Calculated properties

Q: What does RPBE//rev-vdW-DF2 give for the reaction Mo((CH3)3CN)2(N(CH3)2)2* → Mo((CH3)3CN)2(CH3NCH2)(N(CH3)2)* + H* on Mo(110) precovered with 4.6 NH per nm² (1.75 nm² cell) (remark: the reactant is unbound in this method, so this means little)?
A: The activation barrier from the adsorbed reactant is 0.49 eV.

Task: estimate the r2SCAN+rVV10//rev-vdW-DF2 result for CH3C(CH3)OH(ads) → CH3C(CH3)O(ads) + H(ads) on the Ru(0001) surface (remark: the same calculation in rev-vdW-DF2 missed its lab check).
Answer: activation barrier from the adsorbed reactant 0.82 eV